Computed values

Task: estimate the r²SCAN result for the 10 O atoms (those within 4 Å of the defect) at an O vacancy (charge 0; the missing O was bonded to 2 In and 1 Zn; nearest metals In at 1.8 Å, Zn at 2.1 Å, In at 2.5 Å, Ga at 3.1 Å and Ga at 3.6 Å) in low-density amorphous InGaZnO4 (5.24 g/cm³) (remark: not checked against measurements; a learned potential made the glass).
Answer: mean O 1s binding energy shift in the initial-state approximation, relative to the same atoms without the defect 0.07 eV